compound	symmetry	method	result
RhNi2Mg3	P4/mmm	r²SCAN	density of states N(E) averaged over approximately EF ± 0.2 eV 0.366 states/eV per atom
AgHg2InS4	I-42m	LDA	atomic volume 24 Å3/atom
Mo4ZnGeC2	P-6m2	r²SCAN	phonon-limited in-plane resistivity ρab at 300 K 26.54 micro-ohm cm; phonon-limited resistivity along the c axis at 300 K 259.2 micro-ohm cm; EPC constant λ 0.720; electron mean free path at 300 K 3.326 nm
TiAgZnGa	Pmmm	HSE06	calculated energy gap 0.0 eV